Simulation summary

[r²SCAN] MgAgCl3 [R-3], +3% biaxial strain in the (0001) plane (remark: doubtful: the cell's symmetry or starting geometry may have kept it from a lower structure): lowest optical phonon at the zone centre (negative if imaginary) = 13.10 cm⁻¹, mean electronic relative permittivity = 3.224